First-principles data

Within PET-MAD-S 1.6 (machine-learned potential), a neutral titanium vacancy (V_{Ti}) in epsilon-Ti2N (24-atom host supercell, Ti-rich regime) is found to have a formation enthalpy of 3.5 eV.
The (010) surface of In2Ga2BAs5 [Cm] (4.0 Å film) was studied in r²SCAN, where its electron affinity χ equals 3.7 eV.
A (100)-oriented surface of Au2K2Cs [Cmc2_1, No. 36] (7.7 Å thick layer) was studied in HSE12s, where its WF equals 1.9 eV.
Mn5CrTi6 [Cmmm, No. 65] was studied in PBEsol, where its DOS near E_F (about ±0.4 eV) equals 1.292 states/eV per atom, its spin polarization near the Fermi level equals -2.98 % and its highest spin magnetic moment among all atomic sites equals 1.450 μ_B.
A (100)-oriented film of Ni4Pt2Co3 (ca. 11 Å thick, in the ordered crystal's own setting) was studied in PBEsol, where its DOS near E_F (about ±0.2 eV) equals 1.254 states/eV per atom, its spin polarization near the Fermi level equals -68.91 % and its highest spin magnetic moment among all atomic sites equals 2.013 μ_B.
Within HSEsol, iron at the chromium position (Fe_{Cr}) in MnCrO4 [Cmcm, No. 63] (1/6 substitution) (remark: not the ground state; doubtful: the cell's symmetry or starting geometry may have kept it from a lower structure) is found to have a theoretical largest energy gap near the Fermi level of 1.336 eV and a theoretical gap between the highest occupied and lowest unoccupied levels of 1.336 eV.
Neutral magnesium on the nickel site (Mg_{Ni}) in Al8Ni4Mg [C2/m, No. 12] (26-atom supercell, referenced to the pure elements) was studied in PBEsol, where its formation enthalpy equals 2.6 eV.
A neutral indium vacancy (V_{In}) (site 1 of 3) in AlIn5As6 [P-1, No. 2] (36-atom supercell, referenced to the pure elements) was studied in rev-vdW-DF2 (remark: doubtful: it includes the strain energy of another functional's geometry), where its formation enthalpy equals 0.8 eV.
CuCs2As [Cmcm, No. 63] was studied in SCAN, where its theoretical bandgap energy equals 1.2 eV.
A (100)-oriented surface of CuRh [I4_1/amd, No. 141] (11.1 Å thick layer) was studied in LDA (remark: doubtful: it includes the strain energy of another functional's geometry), where its surface energy per unit area equals 2.6 J m⁻².
PdNiSr6Ca2 [Amm2, No. 38] was studied in HSE06, where its DOS near E_F (about ±0.4 eV) equals 0.614 states/eV per atom, its Hill shear modulus equals 11.08 GPa, its aggregate Young's modulus Y (VRH) equals 27.15 GPa, its largest normal-mode wavenumber at the simulation cell's Brillouin-zone center equals 157.1 cm^-1, its formation energy referenced to the I4mm phases of CaSr3Pd and CaSr3Ni equals 0.141 meV per atom and its Voigt-Reuss-Hill Poisson ratio ν_VRH equals 0.225.
Within PBEsol, a (100)-oriented surface of PtTa [Pmma, No. 51] (11.5 Å thick layer) is found to have a DOS near E_F (about ±0.2 eV) of 0.929 states/eV per atom.
Within HSE06, neutral interstitial zinc (Zn_{i}) in ordered Cd0.75Zn0.25Se [P-43m, No. 215] (32-site supercell) is found to have a theoretical largest energy gap near the Fermi level of 1.115 eV and a theoretical gap between the highest occupied and lowest unoccupied levels of 1.115 eV.
Tantalum at the zirconium position (Ta_{Zr}) in WZrO4 [I4_1/amd, No. 141] (1/4 substitution) was studied in r²SCAN, where its substitutional energy equals 3.2 eV.
Within MEAM (force field), Pt3Ni4 [Immm] (remark: without LO-TO splitting) is found to have a highest phonon wavenumber at q = 0 (without LO–TO splitting) of 250 cm^-1.
Within r²SCAN, Ni6Pt6CoFe [Cm, No. 8] is found to have a heat of formation of -0.1 eV atom⁻¹.